At the optB86b-vdW on r²SCAN geometries level, dissolved Fe in TiAl3 (I4/mmm) (rich limits set by the pure elements or spontaneous vacancies, ignoring other compounds) (remark: the same calculation in r2SCAN missed its lab check; this route is in doubt) shows an activation energy for Al-vacancy-mediated diffusion at equilibrium under Ti-rich conditions, referenced to the most stable site of 2.53 eV and an equilibrium activation energy Q for diffusion via Al vacancies in the Al-rich limit, measured from its lowest-energy site of 4.66 eV.

At the RPBE on r²SCAN geometries level, Mn solute in Al2Cu (I4/mcm) (rich limits set by the pure elements or spontaneous vacancies, ignoring other compounds) (remark: the same calculation in r2SCAN missed its lab check; this route is in doubt) shows an activation energy for Al-vacancy-mediated diffusion at equilibrium under Cu-rich conditions, referenced to the most stable site of 1.62 eV and an equilibrium activation energy Q for diffusion via Al vacancies in the Al-rich limit, measured from its lowest-energy site of 2.46 eV.

At the RPBE on r²SCAN geometries level, dissolved Pd in Al3Sc (Pm-3m) (rich limits set by the pure elements or spontaneous vacancies, ignoring other compounds) (remark: the same calculation in r2SCAN missed its lab check) shows an equilibrium activation energy Q for diffusion via Al vacancies in the Al-rich limit, measured from its lowest-energy site of 2.60 eV and an activation energy for Al-vacancy-mediated diffusion at equilibrium under Sc-rich conditions, referenced to the most stable site of 2.01 eV.